atomic Mo adsorbed on Mo(110) precovered with 10.7 F per nm², 1.12 nm² cell
functional: rev-vdW-DF2
remark: the layer rearranges into a higher form than its reference, and a lower one may exist; the layer has a lower arrangement that the search missed
shortest bond from adsorbate Mo to surface Mo: 2.38 Å

low-cristobalite SiO2(101) with 4.9 single silanol groups per square nanometre, reaction O-AlMe(OiPr)* + O3 → O-Al(OiPr)(CH2-OOOH)* (oxidant's insertion; following O-H* + AlMe2(OiPr) → O-AlMe(OiPr)* + CH4; the grafted Al is bonded to one O and one OH of the surface), 1.63 nm² simulation cell
functional: r2SCAN+rVV10
C-O bond length of the newly formed bond in the product: 1.49 Å
H-O bond length of the newly formed bond in the product: 0.97 Å

the gas-phase ion-pair formation e⁻ + AsCl3 → AsCl2⁺ + Cl⁻ + e⁻
functional: ωB97M-V//ωB97X-D3(BJ)
remark: not checked against measurements
thermochemical reaction threshold ΔE(0 K): 8.17 eV

diamond cubic Si [Fd-3m], Ga on Si's site next to Zn on Si's site, charge 0, spin 1/2, about Cs symmetry, nucleus: Si with 4 Si at 2.36 to 2.37 Å, 3.82 Å from the atom with the most spin, mean of 2 alike
functional: DD-PBE0 on HSE06 geometries
remark: probably depends on the cell's size
net unpaired spin inside the atomic Voronoi polyhedron: 0.017 electrons

2H-aluminium nitride, pair made of a N-site vacancy and a Ga dopant on an Al site, energetically preferred configuration in each charge state
functional: DFT (r2SCAN)
remark: not checked against measurements
lowest principal value of the elastic dipole tensor for q = +1, EF = E_VBM (positive = expansive): -3.8 eV
middle of the three eigenvalues of the elastic dipole P, charge state q = +1, Fermi level pinned at the VBM, P > 0 for expansion: -1.7 eV
largest elastic dipole eigenvalue at charge +1, Fermi energy at the valence-band maximum (positive if the lattice expands): 7.8 eV

clean cobalt (0001) surface, ordered monolayer of the phosphonic acid C6H7O3P (R-PO(OH)2 → RPO3* + H2, R = phenyl), areal density 3.81 nm⁻², 2-molecule supercell
functional: rev-vdW-DF2
remark: this kind of calculation missed its lab check
adlayer thickness from the outermost atom of the uncoated surface to that of the adsorbates, disregarding hydrogen: 6.9 Å

Σ9 (221)[1-10] symmetric tilt grain boundary in rock-salt MgO
functional: DFT (r2SCAN)
radius of the largest interstitial hole, to the nearest nucleus: 1.98 Å

gaseous SOCl, name: chlorooxosulfur
functional: PBE0-D3(BJ)//ωB97X-D3(BJ)
remark: not checked against measurements; a ground state's spin is unsure
anion VDE: 4.02 eV

CF3CO(ads) → CF3(ads) + CO(ads) on N-covered Rh(111), initial N coverage 4.0 atoms nm⁻², periodic surface cell of 1.01 square nanometres
functional: harmonic transition-state theory on r2SCAN+rVV10//rev-vdW-DF2
remark: the same calculation in rev-vdW-DF2 missed its lab check on clean surfaces' barriers; the slab's lower magnetic state isn't used
log10 k_fwd (s⁻¹) at 200 °C: -2.4
log10 k_fwd (s⁻¹) at 300 °C: 0.4
log10 k_fwd (s⁻¹) at 400 °C: 2.4
300 °C reverse rate constant per site at unit coverages, log10(k/s⁻¹): -8.9

bare (-111) surface of monoclinic HfO2, W atom (bonded to 6 F, and to O of the surface) of intact adsorbed WF6, surface coverage 0.76 nm⁻²
functional: HSE06 ΔSCF on r2SCAN+rVV10 geometries
remark: its lab check passed, but had no case like this; its calibration, in a metal, may not carry over; at best metastable, as a reacted form is lower; less sure, as electrons probably drifted into a level that the hole pulls down; functionals disagree widely; less sure for a transition metal in a compound
binding energy Eb of the tungsten 4f7/2 level with respect to the vacuum level of the surface without adsorbates (calibrated to one measured line): 43.39 eV

gaseous La(iPrCp)3, name: tris(isopropylcyclopentadienyl)lanthanum
functional: B2GP-PLYP-D3(BJ)//ωB97X-D3(BJ)
remark: not checked against measurements
vertical ionisation energy (VIE): 6.98 eV
IE_ad (rearranged cation structure): 6.98 eV
electron affinity (adiabatic, anion rearranged): 0.32 eV
VDE of the rearranged anion: 0.39 eV

one adsorbed Ag atom on the bare (100) surface of TiN, before reaction with the surface
functional: DFT (PBEsol)
remark: the same calculation in r2SCAN+rVV10 missed its lab check
adatom adsorption energy vs. free atom, sign chosen so that positive means bound: 1.46 eV

dissociation of adsorbed PO into adsorbed O and P on Si-terminated CoSi2(111)
functional: rev-vdW-DF2
breaking O-P bond distance at the TS: 2.39 Å
magnitude of the imaginary vibrational wavenumber at the saddle point, slab kept rigid: 114 cm⁻¹
net atomic Bader charges summed over the adsorbate in the transition state: -1.55 e
zero-point energy contribution to the forward activation barrier: -0.02 eV

InGaZnO4 quenched into the amorphous state at 3 K ps⁻¹, Zn atom (neighbours O at 1.91, 1.94, 2.07 and 2.11 Å; nearest metal Zn at 2.84 Å; 5.12 Å from the defect) at an O vacancy holding two H (charge +1; as H2; the missing O was bonded to 1 In, 1 Ga and 1 Zn; nearest metals In at 2.1 Å, Zn at 2.4 Å, Zn at 2.9 Å, Ga at 3.0 Å and Ga at 3.2 Å)
functional: DFT (r2SCAN)
remark: a learned potential made the glass; it may ionize in a larger cell; this form is never the stable one in HSE06
s-projected atomic spin population (PAW sphere): 0.009 electrons
np↑ − np↓ within the atomic PAW sphere: 0.005 electrons
nd↑ − nd↓ in the atom's PAW sphere: -0.001 electrons

gas-phase reaction Mo(acac)3 + H2 → MoH(acac)2 + Hacac, acac: acetylacetonato
functional: PBE0-D3(BJ)
remark: not checked against measurements; the saddle lies below the separated products; oxidative addition wasn't searched
Δ‡H (one step, 298 K, from separated reactants): 124.6 kJ mol⁻¹
entropy of the transition state relative to the separated reactants at 298 K and 1 bar, single step: -100 J/(mol K)

5-layer-thick WSe2 nanosheet stacked as AbA BcB CaC AbA BcB, atomic planes listed from the bottom, A/B/C for anions and a/b/c for cations
functional: rev-vdW-DF2
remark: not checked against measurements
lattice const. (fixed to the 1L value): 3.299 Å
areal binding energy per interlayer interface: 22.48 meV/Å^2
Δφ (electrostatic potential in vacuum, above minus below): -213.1 mV
2D sheet polarization normal to the plane (positive toward the top): -1.887 pC/m

freestanding ZrO2 membrane with (-111) faces and 2 cation layers, derived from the monoclinic P21/c polymorph, 4 H2O(ads) per side per cell, cell area 44 Å²
functional: r2SCAN+rVV10
remark: not checked against measurements
vertical distance from cation layer 1 to cation layer 2, counted from the surface and averaged over the upper and lower faces: 3.151 Å

clean ruthenium (0001) surface, ordered monolayer of the carboxylic acid C7H6O2 (R-COOH → RCOO* + ½ H2, R = phenyl), areal density 3.97 nm⁻², 2-molecule supercell
functional: BEEF-vdW on rev-vdW-DF2 geometries
remark: this kind of calculation missed its lab check; such changes were mostly too negative
coating-induced work function change: -1.49 eV

a-InGaZnO (In:Ga:Zn = 4:2:3), Zn atom (bonded to 4 O; to 3 O without the defect; 2.46 Å from the defect) at interstitial H (charge -1; as a hydroxyl; nearest metals Ga at 2.4 Å, Zn at 2.5 Å, Ga at 2.8 Å, Ga at 2.9 Å and In at 3.0 Å)
functional: HSE06 on r2SCAN geometries
remark: such values missed their lab check; a learned potential made the glass; it may ionize in a larger cell; metals trap two of the electrons, and in HSE06 such forms are almost never as stable as charge +1; includes a lasting rearrangement of the glass
⁶⁷Zn NMR quadrupolar coupling parameter C_Q: -28.4 MHz

amorphous In-Ga-Zn oxide (In:Ga:Zn = 5:1:6), Zn atom (bonded to 5 O; 2.96 Å from the defect) at interstitial H (charge -1; as H on metal; nearest metals In at 1.9 Å, In at 1.9 Å, In at 2.8 Å, Zn at 3.0 Å and Zn at 3.2 Å)
functional: DFT (r2SCAN)
remark: not checked against measurements; a learned potential made the glass; usually not the lowest form at this charge; without the cell's charged background, about 0.2 eV higher per unit of positive charge; with the core hole its sign may differ
Zn 1s binding energy shift without final-state effects, relative to the Zn average in the defect-free film: 0.23 eV
initial-state Zn 1s core-level binding energy shift relative to the same atom in the defect-free structure: 0.38 eV

the reaction SiH2N(CH3)2* → N(CH3)2* + SiH2* on Si-terminated Mo5Si3(110)
functional: r2SCAN+rVV10//rev-vdW-DF2
remark: the same calculation in rev-vdW-DF2 missed its lab check
activation energy from the adsorbed reactant: 0.99 eV

wurtzite GaN with Zn on 12.5% of the cation sites and compensating vacancies on 4.17% of the N sites, zero external stress, random alloy modelled by one Ga42Zn6N46 SQS
functional: DFT-LDA
remark: not checked against measurements
longitudinal acoustic velocity along c (open circuit): 7.67 km/s

Pca2₁ ZrO2 with 12.5% Lu on cation sites, compensated by vacancies on 3.12% of O sites, zero stress, single Zr28Lu4O62 SQS cell, homogeneous polarization switching with polar and spacer layers interchanged
functional: r2SCAN+rVV10
transition-state cell volume normalized per cation site: 34.39 Å3
calculated band gap (at the transition state): 3.82 eV

Si dangling bond (backed by one Ge, one O and one Si) near the interface of HfO2/SiO2 on Si0.5Ge0.5(001) strained to Si, 0.7 Å into the Si0.5Ge0.5 from interface 1, the upper (001) face of Si0.5Ge0.5 against SiO2, total charge 0, reaction: Si• + HF → Si-F + H
functional: RPBE + transition-state theory with a kT/h prefactor
remark: one path at one site in one model; the released atom ends up bonded, not free; not checked against measurements
log10 of the zero-point-energy-corrected forward reaction frequency in Hz (s⁻¹) at 125 °C: 3.3
log10 of the zero-point-energy-corrected forward reaction frequency in Hz (s⁻¹) at 400 °C: 7.5